ordered Sr0.5Ca0.5TiO3 (P4/mmm, no. 123) | DFT (PBEsol) | calculated Eg (direct): 1.932 eV
ordered W0.5Mo0.5S1.25Se0.75 (P3m1, no. 156), +1.5% equibiaxial strain in (0001) | GFN1-xTB (tight binding) (remark: doubtful: it relaxed to a cell whose proportions differ from the given one's by over 8%) | energy relative to the unstrained structure: 4.822 meV atom⁻¹ | mean in-plane stress σ∥ (positive = tensile): 2.774 GPa
Na5AuSb2 (R-3m, no. 166) | MACE-MPA-0 (machine-learned potential) | E_f: -0.45 eV atom⁻¹
CrMnSeTe (P3m1, no. 156), lattice fixed to that of CrFeSeTe | DFT (PBEsol) | magnetization M: 1.58 μB/atom
cubic CoSe2 (Pa-3), +2% uniaxial strain along [111], other dimensions held | DFT (PBEsol) | average DOS within approximately ±0.4 eV of the Fermi level: 0.731 states/eV per atom | energy relative to the unstrained structure: 4.144 meV atom⁻¹ | uniaxial normal stress (compression negative): 4.166 GPa
Co3Ni5B4 (Amm2, no. 38) | DFT (PBE) (remark: doubtful) | magnetization M: 0.15 μB/atom
ordered Zr0.25Ti0.75O2 (C222, no. 21), +2.4% equibiaxial strain in (010) | DFT (PBE) | V/N: 12.6 A^3/atom
B20 NiSi | rSCAN | average DOS within approximately ±0.2 eV of the Fermi level: 0.309 states/eV per atom
monoclinic HfO2, -1.2% equibiaxial strain in (001) | DFT (r2SCAN) | average electron effective mass: 1.35 m_e
YSc3InN5 (Cm), +3.6% uniaxial strain along [010] | DFT (PBE) | average electron effective mass: 0.41 m_e
ScInGa2O6 (P3m1, no. 156), at 6 gigapascals | GW (G0W0 from PBE) | calculated Eg (direct): 3.655 eV
SnC2O6 (C222, no. 21) | mBJ | harmonic average of the effective mass of holes over crystal directions: 3.106 m_e
ZrGeO4 (Pmn21, no. 31), -1.5% equibiaxial strain in (100) | revPBE | average electron effective mass: 0.43 m_e
Li6SiWTe8 (P-42m, no. 111), +0.8% equibiaxial strain in (001) | DFT (PBE) | lattice strain perpendicular to the (001) planes: -0.207 %
WNbS2Se2 (P3m1) | DFT-LDA (remark: doubtful: it includes the strain energy of another functional's geometry) | E_f: -0.92 eV atom⁻¹
AgSbOS (P3m1) | DFT (PBEsol) | average electron effective mass: 0.89 m_e
SnPtS2Te2 (P2/m, no. 10), +1.5% (001) biaxial strain, out-of-plane dimension fixed | optB86b-vdW | average DOS within approximately ±0.2 eV of the Fermi level: 0.217 states/eV per atom
HgGaSe2, ultrathin sheet | LDA (VWN) | average DOS within approximately ±0.2 eV of the Fermi level: 0.538 states/eV per atom
ordered PbS0.4Se0.4Te0.2 (I-4m2, no. 119) | DFT (r2SCAN) | V/N: 35.0 A^3/atom
AgCo2Sn (F-43m, no. 216) | DFT (PBEsol) | average nearest-neighbor distance: 2.659 Å | lattice parameter along the a axis: 6.140 Å | average nearest-neighbor distance at the 8-coordinate Co site: 2.659 Å
Cu | DFT (PBE) | lattice parameter along the a axis: 3.634 Å | mass density: 8.794 g/cm^3 | average nearest-neighbor distance: 2.570 Å; vs measured: a = 3.61 Å (fcc, 298 K), density = 8.93 g/cm³ (fcc)
GaAl2As3 (I-4m2) | PET-MAD-S 1.6 (machine-learned potential) | V/N: 22.9 A^3/atom
Li4AgCl5 (R-3m, no. 166), -1% strain applied along the [11-20] axis | DFT (PBE) | V/N: 18.0 A^3/atom
Ti8Al4CN3 (P2/m) | DFT (PBE) | V/N: 13.4 A^3/atom